Computed values

1. HfO2 (Pca2₁) doped with Ce at 6.25% of the cation sublattice, (001) film at +2% biaxial strain, one quasi-random Hf30Ce2O64 cell, uniform polarization reversal with the polar and spacer layers swapping roles: r2SCAN+rVV10 (remark: not checked against measurements) energy of the reversed state relative to the start, with the dopants left in place 0.0 meV per formula unit, spontaneous polarization (half the charge switched along c) 44.4 μC/cm²
2. Pca2_1 Hf0.5Zr0.5O2:(Y,Ga) with 3.12% Y and 3.12% Ga on the cation sublattice and 1.56% charge-compensating V_O on the O sublattice, stress-free, one quasi-random Hf15Zr15YGaO63 cell, uniform polarization reversal with the polar and spacer layers swapping roles: GGA-PBEsol (remark: not checked against measurements) energy of the reversed state relative to the start, with the dopants left in place 13.3 meV per formula unit, spontaneous polarization (half the charge switched along c) 48.8 μC/cm²
3. polar orthorhombic Hf0.5Zr0.5O2 (space group 29) with cation-site Y at 6.25% and compensating O vacancies on 1.56% of the O sublattice, (001) film at +3% biaxial strain, one quasi-random Hf15Zr15Y2O63 cell, uniform polarization reversal through the tetragonal structure: r2SCAN+rVV10 (remark: not checked against measurements; the tetragonal structure is no minimum here, so the path may pass by others) energy of the reversed state relative to the start, with the dopants left in place 13.7 meV per formula unit, spontaneous polarization (half the charge switched along c) 37.0 μC/cm²
4. Hf0.25Zr0.75O2 (Pca2₁) doped with Ce at 3.12% of the cation sublattice, stress-free, one quasi-random Zr24Hf7CeO64 cell, uniform polarization reversal with the polar and spacer layers swapping roles: GGA-PBEsol (remark: not checked against measurements) energy of the reversed state relative to the start, with the dopants left in place -0.9 meV per formula unit, spontaneous polarization (half the charge switched along c) 53.1 μC/cm²
5. polar orthorhombic (Pca21) Hf0.5Zr0.5O2 with Ge on 3.12% of the cation sites, stress-free, one quasi-random Zr16Hf15GeO64 cell, uniform polarization reversal with the polar and spacer layers swapping roles: r2SCAN+rVV10 (remark: not checked against measurements) energy of the reversed state relative to the start, with the dopants left in place 0.2 meV per formula unit, spontaneous polarization (half the charge switched along c) 49.7 μC/cm²
6. Ge-doped polar orthorhombic (Pca2_1) Hf0.5Zr0.5O2 with Ge on 3.12% of the cation sites and uncompensated vacancies on 1.56% of the O sites, stress-free, one quasi-random Zr16Hf15GeO63 cell, uniform polarization reversal with the polar and spacer layers swapping roles: r2SCAN meta-GGA (remark: not checked against measurements) energy of the reversed state relative to the start, with the dopants left in place 15.8 meV per formula unit, spontaneous polarization (half the charge switched along c) 46.8 μC/cm²
7. HfO2 (Pca2₁) doped with Si at 6.25% of the cation sublattice, (111) film at -2% biaxial strain, one quasi-random Hf30Si2O64 cell, uniform polarization reversal with the polar and spacer layers swapping roles: GGA-PBEsol (remark: not checked against measurements) energy of the reversed state relative to the start, with the dopants left in place 0.0 meV per formula unit, spontaneous polarization (half the charge switched along c) 44.7 μC/cm²
8. polar Pca2₁ HfO2 with cation-site fractions of 6.25% La and 3.12% Mo, stress-free, one quasi-random Hf29La2MoO64 cell, uniform polarization reversal with the polar and spacer layers swapping roles: DFT-LDA (remark: not checked against measurements) energy of the reversed state relative to the start, with the dopants left in place 3.2 meV per formula unit, spontaneous polarization (half the charge switched along c) 55.0 μC/cm²
9. polar Pca2₁ ZrO2 with cation-site fractions of 3.12% Gd and 3.12% Nb, stress-free, one quasi-random Zr30GdNbO64 cell, uniform polarization reversal with the polar and spacer layers swapping roles: GGA-PBEsol (remark: not checked against measurements) energy of the reversed state relative to the start, with the dopants left in place 0.2 meV per formula unit, spontaneous polarization (half the charge switched along c) 54.1 μC/cm²
10. Hf0.5Zr0.5O2 (Pca2₁) doped with Te at 3.12% of the cation sublattice, stress-free, one quasi-random Zr16Hf15TeO64 cell, uniform polarization reversal with the polar and spacer layers swapping roles: DFT-LDA (remark: not checked against measurements) energy of the reversed state relative to the start, with the dopants left in place 0.1 meV per formula unit, spontaneous polarization (half the charge switched along c) 54.7 μC/cm²
11. Pca2_1 Hf0.5Zr0.5O2:(Y,Sc) with 3.12% Y and 3.12% Sc on the cation sublattice and 1.56% charge-compensating V_O on the O sublattice, stress-free, one quasi-random Hf15Zr15YScO63 cell, uniform polarization reversal with the polar and spacer layers swapping roles: r2SCAN+rVV10 (remark: not checked against measurements) energy of the reversed state relative to the start, with the dopants left in place 17.5 meV per formula unit, spontaneous polarization (half the charge switched along c) 50.0 μC/cm²
12. polar orthorhombic HfO2 (space group 29) with cation-site Mg at 3.12% and compensating O vacancies on 1.56% of the O sublattice, (111) film at 0% biaxial strain, one quasi-random Hf31MgO63 cell, uniform polarization reversal with the polar and spacer layers swapping roles: GGA-PBEsol (remark: not checked against measurements) energy of the reversed state relative to the start, with the dopants left in place 18.6 meV per formula unit, spontaneous polarization (half the charge switched along c) 51.3 μC/cm²